Relaxed structures from a DFT study of the aqueous equilibrium [Sc(H3SiO4)(H2O)5]²⁺ + H3SiO4⁻ ⇌ [Sc(H3SiO4)2(H2O)4]⁺ + H2O; ligand, in any protonation state: silicate

They can include metastable forms and fragments. Learned potentials proposed many of the starting structures.

A dissolved species (14 H, 12 O, 1 Sc and 2 Si atoms, charge +1, singlet), relaxed in B3LYP-D4 in a continuum of water:
29
pbc="F F F"
Sc 0.799 -0.345 -0.673
O 1.158 1.12 0.602
Si 0.425 2.27 1.435
O 1.487 3.035 2.438
O -0.863 1.721 2.325
O -0.337 3.398 0.516
O -1.164 -0.184 -0.796
Si -2.54 -0.479 -0.035
O -3.032 0.725 0.957
O -3.846 -0.685 -1.011
O -2.237 -1.875 0.825
O 1.287 0.992 -2.344
O 2.921 -1.015 -0.54
O 0.763 -1.884 -2.298
O 0.452 -1.893 0.846
H 2.34 2.605 2.599
H -0.679 1.125 3.067
H 0.163 3.81 -0.204
H -2.319 1.136 1.5
H -3.828 -1.417 -1.645
H -2.883 -2.19 1.475
H 1.512 0.646 -3.222
H 1.838 1.779 -2.204
H 3.179 -1.93 -0.739
H 3.452 -0.745 0.226
H 1.536 -2.418 -2.542
H -0.007 -2.471 -2.363
H 0.933 -2.735 0.834
H -0.509 -2.098 0.971

A dissolved species (16 H, 13 O, 1 Sc and 2 Si atoms, charge +1, singlet), relaxed in B3LYP-D4 in a continuum of water:
32
pbc="F F F"
Sc -0.568 -0.875 -0.093
O -1.107 0.954 0.577
Si -0.627 2.205 1.442
O 0.019 1.529 2.822
O 0.463 3.192 0.722
O -1.829 3.263 1.829
O 1.351 -0.551 -0.453
Si 2.32 0.515 -1.146
O 2.676 1.802 -0.159
O 1.611 1.184 -2.469
O 3.79 -0.099 -1.554
O -0.729 -2.14 -2.013
O -1.073 0.477 -1.967
O -2.695 -1.503 0.14
O -0.269 -3.129 0.38
O -0.185 -1.063 2.116
H 0.465 2.084 3.478
H 1.29 2.766 0.398
H -2.624 2.902 2.248
H 3.226 1.633 0.622
H 0.641 1.045 -2.501
H 3.814 -0.953 -2.012
H -0.438 -3.056 -1.882
H -0.289 -1.832 -2.821
H -1.647 0.185 -2.693
H -1.515 1.232 -1.543
H -3.374 -0.836 0.328
H -3.108 -2.162 -0.441
H 0.656 -3.41 0.471
H -0.717 -3.465 1.173
H 0.477 -1.694 2.436
H -0.004 -0.201 2.562

A dissolved species (14 H, 12 O, 1 Sc and 2 Si atoms, charge +1, singlet), relaxed in B3LYP-D4 in a continuum of water:
29
pbc="F F F"
Sc -0.535 0.982 -0.039
O -0.603 -0.297 -1.538
Si -0.313 -1.793 -2.018
O -0.025 -1.838 -3.641
O -1.501 -2.871 -1.668
O 0.952 -2.504 -1.215
O -0.291 -0.271 1.467
Si 0.751 -1.279 2.145
O 2.233 -0.553 1.903
O 0.496 -1.558 3.744
O 0.746 -2.792 1.52
O -0.736 2.669 1.415
O -0.48 2.681 -1.49
O -2.73 1.063 -0.008
O 1.653 1.195 -0.056
H 0.17 -0.998 -4.082
H -2.398 -2.679 -1.975
H 1.84 -2.148 -1.368
H 3.043 -1.047 2.098
H 0.461 -0.794 4.338
H 0.82 -2.823 0.538
H -0.196 2.659 2.223
H -0.793 3.598 1.137
H -0.174 2.508 -2.394
H -0.117 3.546 -1.243
H -3.236 0.835 -0.805
H -3.204 1.793 0.423
H 2.075 2.067 -0.057
H 2.091 0.651 0.646

A dissolved species (14 H, 12 O, 1 Sc and 2 Si atoms, charge +1, singlet), relaxed in B3LYP-D4 in a continuum of water:
29
pbc="F F F"
Sc -0.082 -1.061 0.353
O -1.294 0.023 -0.756
Si -1.684 1.49 -1.265
O -0.637 2.087 -2.376
O -1.663 2.589 -0.018
O -3.194 1.566 -1.909
O 1.29 0.303 0.741
Si 1.889 1.718 0.293
O 0.985 2.991 0.793
O 1.946 1.859 -1.363
O 3.429 1.961 0.814
O 1.164 -2.429 1.584
O -1.35 -2.908 0.183
O 0.914 -1.839 -1.441
O -1.289 -0.663 2.14
H 0.318 2.032 -2.144
H -2.194 2.381 0.766
H -3.464 0.866 -2.522
H 0.023 2.946 0.596
H 2.413 1.164 -1.852
H 3.655 1.697 1.718
H 1.03 -3.378 1.731
H 2.044 -2.206 1.926
H -1.039 -3.664 -0.341
H -1.767 -3.283 0.976
H 1.508 -2.606 -1.393
H 0.42 -1.925 -2.273
H -2.253 -0.571 2.067
H -1.119 -1.137 2.97

A dissolved species (14 H, 12 O, 1 Sc and 2 Si atoms, charge +1, singlet), relaxed in B3LYP-D4 in a continuum of water:
29
pbc="F F F"
Sc -0.058 -1.073 0.32
O -1.275 0.014 -0.779
Si -1.687 1.489 -1.249
O -0.663 2.117 -2.364
O -1.651 2.56 0.021
O -3.209 1.57 -1.863
O 1.315 0.291 0.706
Si 1.907 1.708 0.253
O 1.011 2.979 0.773
O 1.936 1.853 -1.403
O 3.455 1.951 0.748
O 1.168 -2.435 1.592
O -1.303 -2.932 0.107
O 0.975 -1.852 -1.452
O -1.289 -0.686 2.093
H 0.296 2.051 -2.154
H -2.166 2.334 0.811
H -3.48 0.895 -2.502
H 0.044 2.93 0.598
H 2.385 1.153 -1.902
H 3.696 1.693 1.65
H 0.836 -3.252 1.997
H 1.853 -2.087 2.185
H -0.93 -3.729 -0.304
H -1.831 -3.239 0.862
H 1.615 -2.579 -1.376
H 0.475 -2.013 -2.269
H -2.237 -0.498 1.998
H -1.189 -1.211 2.904

A dissolved species with 12 outer waters (38 H, 24 O, 1 Sc and 2 Si atoms, charge +1, singlet), relaxed in B3LYP-D4 in a continuum of water:
65
pbc="F F F"
Sc -0.342 -0.748 -0.636
O -1.249 0.262 -2.074
Si -1.464 1.707 -2.733
O -0.196 2.195 -3.657
O -1.659 2.88 -1.584
O -2.809 1.766 -3.685
O 1.003 0.605 -0.115
Si 1.663 2.022 -0.453
O 0.634 3.263 -0.092
O 2.053 2.16 -2.049
O 3.05 2.266 0.402
O 0.488 -1.953 1.083
O -1.53 -2.604 -1.007
O 1.066 -1.723 -2.044
O -1.872 -0.113 0.805
H 0.67 2.223 -3.187
H -2.306 2.669 -0.86
H -2.98 1.016 -4.273
H -0.22 3.241 -0.59
H 2.531 1.363 -2.419
H 2.966 2.189 1.386
H -0.117 -2.573 1.519
H 0.948 -1.456 1.809
H -1.133 -3.504 -0.906
H -2.399 -2.61 -0.532
H 1.517 -2.495 -1.601
H 0.549 -2.103 -2.802
H -2.392 0.715 0.622
H -1.549 -0.008 1.743
O -0.086 2.97 2.641
H -0.42 2.054 2.784
H 0.087 3.052 1.676
O 2.054 -3.708 -0.531
H 1.728 -3.167 0.216
H 1.318 -4.342 -0.677
O 1.622 -0.603 3.127
H 2.051 0.289 3.116
H 2.065 -1.114 3.821
O -0.772 -2.653 -3.8
H -0.679 -3.561 -4.125
H -1.343 -2.724 -3.009
O -0.915 0.379 3.236
H -1.432 0.227 4.041
H -0.046 -0.072 3.364
O 4.765 0.163 -0.428
H 4.653 -0.569 0.198
H 4.245 0.904 -0.045
O 3.273 -0.115 -2.776
H 2.528 -0.723 -2.574
H 3.858 -0.157 -1.984
O -3.765 -2.127 0.434
H -3.918 -2.682 1.214
H -3.215 -1.376 0.753
O 2.486 1.994 3.045
H 1.62 2.469 3.076
H 3.036 2.383 3.742
O -3.256 2.17 0.446
H -3.129 2.809 1.199
H -4.211 2.105 0.296
O -0.363 -5.081 -0.891
H -0.517 -5.575 -1.713
H -0.644 -5.68 -0.181
O -2.688 3.933 2.405
H -1.752 3.679 2.592
H -3.158 3.799 3.242

A dissolved species with 12 outer waters (40 H, 25 O, 1 Sc and 2 Si atoms, charge +1, singlet), relaxed in B3LYP-D4 in a continuum of water:
68
pbc="F F F"
Sc -0.059 -0.326 -0.747
O -0.938 1.487 -0.231
Si -0.674 2.821 0.613
O 0.008 2.379 2.067
O 0.303 3.92 -0.107
O -2.053 3.68 0.89
O 1.77 0.374 -0.897
Si 2.551 1.576 -1.603
O 2.809 2.799 -0.529
O 1.706 2.165 -2.885
O 4.052 1.12 -2.138
O 0.528 -1.698 -2.485
O -0.733 0.628 -2.683
O -1.967 -1.512 -0.704
O 0.923 -2.164 0.258
O -0.329 -0.305 1.596
H -0.575 2.416 2.886
H 1.231 3.646 -0.286
H -2.869 3.184 1.049
H 2.893 2.493 0.421
H 0.808 1.777 -2.966
H 4.114 0.758 -3.035
H -0.185 -2.293 -2.799
H 1.32 -2.255 -2.314
H -0.885 0.102 -3.509
H -1.535 1.198 -2.589
H -2.704 -0.89 -0.466
H -1.925 -2.212 -0.007
H 1.531 -2.682 -0.322
H 0.248 -2.78 0.62
H 0.207 -0.92 2.118
H -0.091 0.602 1.904
O 3.085 -0.908 1.66
H 3.332 -1.41 2.45
H 2.293 -1.361 1.297
O -1.457 -0.761 -4.919
H -0.727 -1.013 -5.505
H -1.691 -1.584 -4.434
O 2.738 -3.022 -1.561
H 3.098 -3.9 -1.752
H 3.504 -2.446 -1.29
O -3.5 0.624 -0.052
H -2.595 1.03 -0.102
H -3.625 0.493 0.91
O -3.095 2.05 -2.566
H -3.619 1.853 -3.357
H -3.587 1.641 -1.831
O 4.643 -1.315 -0.644
H 4.534 -0.485 -1.151
H 4.194 -1.139 0.213
O -1.663 2.252 4.106
H -1.185 1.875 4.881
H -2.187 1.508 3.733
O -1.369 -3.435 1.137
H -1.612 -3.287 2.065
H -1.606 -4.358 0.955
O -2.904 0.16 2.691
H -3.282 -0.579 3.192
H -2.055 -0.177 2.329
O 2.762 1.875 1.99
H 2.847 0.897 1.912
H 1.805 2.036 2.144
O -1.923 -2.813 -3.141
H -2.158 -2.43 -2.265
H -2.289 -3.709 -3.161
O -0.233 1.273 6.276
H -0.617 0.475 6.671
H 0.658 1.003 6.003
